HSE12s+SOC gives the (110) surface of Ir2InGa (P4/mmm) (8.4 Å film) (remark: doubtful: it includes the strain energy of another functional's geometry) a surface energy σ of 1.8 J/m².